Crystal	System	Method	Remark	Energy cost of releasing the etch product from the surface into the gas phase [eV]
amorphous HfO₂ (6.7 F nm⁻²)	reaction Hf(C2H5)4* → Hf vacancy + Hf(C2H5)4(g) at a top Hf atom (originally bonded to 5 F and 1 O), A = 1.19 nm² per surface cell	HSE06-D3(BJ)//r2SCAN+rVV10	not checked against measurements; a state may be metastable; one patch of a glass that a learned potential made; the surface is metastable, as it has a lower form	3.04
bare amorphous Al2O3	reaction Al(HCOO)3* + 3 H* (on O) → Al vacancy holding 3 H + Al(HCOO)3(g) at a top Al atom (originally bonded to 3 O), 1.11 nm² cell	rev-vdW-DF2//r2SCAN+rVV10	not checked against measurements; one patch of a glass that a learned potential made	3.77
sixfold-coordinated site on GaF₃(011̄2)	reaction Ga* + 3 F* → Ga vacancy + GaF3(g) at a top Ga atom (originally bonded to 6 F), A = 2.01 nm² per surface cell	ωB97M-V//r2SCAN+rVV10	not checked against measurements	4.39
amorphous AlF3	reaction AlH* + 2 F* → Al vacancy + AlHF2(g) at a top Al atom (originally bonded to 5 F), 1.39 nm² cell	rev-vdW-DF2//r2SCAN+rVV10	not checked against measurements; one site of one small amorphous model	3.54
fluorinated wurtzite ZnO(10-10), with 11.9 F per nm²	reaction Zn(CH3COO)2* → Zn vacancy + Zn(CH3COO)2(g) at a top Zn atom (originally bonded to 4 F and 1 O), 1.34 nm² cell	HSE06-D3(BJ)//r2SCAN+rVV10	not checked against measurements; the surface is metastable, as it has a lower form	3.33
InF₃ (011̄2) surface	reaction In(NMe2)2* + F* → In vacancy + InF(NMe2)2(g) at a top In atom (originally bonded to 6 F), A = 1.17 nm² per surface cell	r2SCAN+rVV10	not checked against measurements	4.92
HfF4(100)	reaction Hf(hfac)3* + F* → Hf vacancy + HfF(hfac)3(g) at a top Hf atom (originally bonded to 6 F), 1.52 nm² cell	r2SCAN+rVV10	not checked against measurements; a state may be metastable; crowded by its periodic images	3.60
CuCl₂ (001) surface	reaction Cu* + 2 Cl* → Cu vacancy + CuCl2(g) at a top Cu atom (originally bonded to 4 Cl), A = 1.67 nm² per surface cell	rev-vdW-DF2//r2SCAN+rVV10	not checked against measurements; a lower magnetic state may exist; its electronic state is in doubt	2.79
fluorinated β-Ga2O3(010), with 11.6 F per nm²	reaction Ga(HCOO)* + 2 F* → Ga vacancy + GaF2(HCOO)(g) at a top Ga atom (originally bonded to 3 F and 2 O), 1.37 nm² cell	ωB97M-V//r2SCAN+rVV10	not checked against measurements; the surface is metastable, as it has a lower form	5.53
NiCl₂ (101̄4) surface	reaction Ni(TMEDA)* + 2 Cl* → Ni vacancy + NiCl2(TMEDA)(g) (TMEDA = tetramethylethylenediamine) at a top Ni atom (originally bonded to 5 Cl), A = 1.44 nm² per surface cell	rev-vdW-DF2//r2SCAN+rVV10	not checked against measurements	2.44
HfF₄ (100) surface	reaction Hf(OCH3)* + 3 F* → Hf vacancy + HfF3(OCH3)(g) at a top Hf atom (originally bonded to 6 F), A = 1.52 nm² per surface cell	r2SCAN+rVV10	not checked against measurements	4.05
fluorinated (111)-oriented slab of bixbyite Y₂O₃ with 3.1 × 10¹⁴ fluorine atoms per cm²	reaction Y(acac)3* → Y vacancy + Y(acac)3(g) at a top Y atom (originally bonded to 3 O and 3 F), A = 1.94 nm² per surface cell	r2SCAN+rVV10	not checked against measurements; a state may be metastable	6.28